Calculated properties

Sc2YAl2N5 in R3m, -1.5% biaxial strain in the (0001) plane | r2SCAN | volume: 11 Å³/atom
InAlPAs in Pmm2 | r2SCAN+D3(BJ) | volume: 24 Å³/atom
ZrV3CN3 in Amm2 | r2SCAN | D(E) averaged from about 0.2 eV below to about 0.2 eV above EF: 0.407 states/eV per atom
Zn2Hg2SeS3 in P1, same cell size and shape as Zn2Cd2SeS3 | r2SCAN | calculated Eg (direct): 0.761 eV
RhAsSe in P213 | HSE06 | calculated Eg (direct): 1.981 eV
La6IrO12 in R-3, [0001] axis strained uniaxially by +0.8% | r2SCAN | lowest ω_opt(Γ) (< 0 if imaginary): 84.32 1/cm
PbSn3Se4 in Cmmm | HISS+SOC | volume: 27 Å³/atom
Rb2HgGeSe4 in I-42m, -0.5% biaxial strain in the (100) plane | PET-OMat-S (machine-learned potential) | volume: 31 Å³/atom
Mg2CdZnSe3S in Cm | r2SCAN | low-frequency dielectric constant: 8
Zn6S2SeTe3 in P3m1 | r2SCAN | volume: 24 Å³/atom
Zn2HfSnO6 in R3 | SevenNet-0+D3(BJ) (machine-learned potential) | volume: 12 Å³/atom
CaLuS2 in P4/mmm | r2SCAN (remark: without LO-TO splitting) | maximum zone-center phonon frequency (no LO-TO splitting): 335 1/cm
HfZrS2Se2 in P2/m | r2SCAN+D3(BJ) | calculated band gap: 0.8 eV
Ti2PtAl5 in Cmmm | PBEsol | ΘD (elastic): 516.4 K
Ti3C2N in P-3m1 | MACE-MPA-0 (machine-learned potential) | lowest ω_opt(Γ) (< 0 if imaginary): 180.9 1/cm
MgSc3Ir2 in P4/mmm | PET-MAD-S 1.6 (machine-learned potential) | lowest ω_opt(Γ) (< 0 if imaginary): 64.69 1/cm